Computed values

Calculations on Si₂GeSn (space group Pm, No. 6) (under biaxial strain of +3% in the (010) plane) with GFN1-xTB (tight binding) yield an E_strained − E_unstrained of 14.07 meV atom⁻¹ and a direction-averaged in-plane stress σip (positive for tension) of 3.072 GPa.
With DFT (PBEsol), we obtain for Fe₂AsSb (space group Amm2, No. 38) (under biaxial strain of +3% in the (001) plane) a density of states within about 0.4 eV of the Fermi energy of 1.029 states/eV per atom, a spin polarization P close to the Fermi level of -40.17 %, a max. atomic spin moment ms of 1.475 μB, an E_strained − E_unstrained of 17.98 meV atom⁻¹ and a direction-averaged in-plane stress σip (positive for tension) of 6.229 GPa.
Calculations on HfTiGe₂ (space group Pmma, No. 51) (uniaxially strained by -2.4% along [001]) with DFT (PBEsol) (remark: doubtful) yield an E_strained − E_unstrained of 3.117 meV atom⁻¹.
With SevenNet-l3i5 (machine-learned potential), we obtain for MoSi₂C₃ (space group P3m1, No. 156) a volume per atom of 11.3 Å³/atom.
Calculations on Ba₂TiO₄ (space group I4/mmm, No. 139) with DFT (PBEsol) yield a Voigt–Reuss–Hill shear modulus of 59.27 GPa, an aggregate Young's modulus Y (VRH) of 151.8 GPa, an elastic modulus C11 of 213.0 GPa, an elastic modulus C12 of 78.18 GPa and an elastic modulus C13 of 68.61 GPa.
Calculations on ZrTiN₂ (space group P4/mmm, No. 123) (+2.25% biaxial strain in (100), no Poisson relaxation) with r2SCAN meta-GGA yield a density of states within about 0.2 eV of the Fermi energy of 0.443 states/eV per atom, a mean Fermi velocity ⟨vF⟩ of 6.955 10⁵ m/s, an E_strained − E_unstrained of 21.40 meV atom⁻¹ and a direction-averaged in-plane stress σip (positive for tension) of 13.24 GPa.
Calculations on AsB₃ (space group Cm, No. 8) with rVV10 (remark: without LO-TO splitting) yield an ω_max(Γ) of 1163 cm⁻¹.
Calculations on Cd₅S₂Se₂Te (space group R3m, No. 160) with PET-OMat-S+D3(BJ) (machine-learned potential) yield a Voigt–Reuss–Hill shear modulus of 13.37 GPa, an aggregate Young's modulus Y (VRH) of 36.82 GPa, an elastic modulus C11 of 69.11 GPa, an elastic modulus C12 of 41.66 GPa, an elastic modulus C13 of 36.98 GPa and an elastic modulus C33 of 80.16 GPa.
Calculations on Ca₂SeSO₂ (space group R3m, No. 160) with AM05 yield a volume per atom of 18.9 Å³/atom.
With PET-MAD-S 1.6 (machine-learned potential), we obtain for YSc₂InN₄ (space group I4/mmm, No. 139) (uniaxially strained by -4.5% along [110]) a volume per atom of 12.3 Å³/atom.
With DFT (PBE), we obtain for Ba3SSe2 (space group P-6m2) a ΔEf of -2.00 eV per atom.
Calculations on Nb5P6 (space group P63/mcm) (+1.5% biaxial strain in the (0001) plane, other dimensions held) with DFT (PBEsol) yield a density of states within about 0.4 eV of the Fermi energy of 0.470 states/eV per atom, an E_strained − E_unstrained of 6.700 meV atom⁻¹ and a direction-averaged in-plane stress σip (positive for tension) of 4.372 GPa.
With r2SCAN meta-GGA, we obtain for stannite-type Cu₂CdSnSe₄ (uniaxially strained by +3% along [110]) a mean lateral strain ε_lat of -0.991 %.
Calculations on hcp Ag (space group P6₃/mmc, No. 194) with DFT (PBE) yield a longitudinal acoustic velocity (polycrystalline average) of 3.576 km s⁻¹, a S-wave velocity of the polycrystalline material of 1.666 km s⁻¹ and a Debye temperature ΘD from the average sound velocity of 213.7 K. When Ag (Fm-3m) is measured, the longitudinal speed of sound is 3.6 km/s (approximate) and the transverse speed of sound is 1610 m/s (298 K). When Ag (phase not stated) is measured, the Debye temperature is 215 K (35 to 873 K, calorimetric, heat capacity Debye fit).
With PET-OMat-S (machine-learned potential), we obtain for Mg₆As₃Bi (space group R3̄m, No. 166) a volume per atom of 25.6 Å³/atom.
Calculations on YSc₄N₅ (space group I4/m, No. 87) with DFT (PBEsol) yield a ΔEf of -1.98 eV per atom.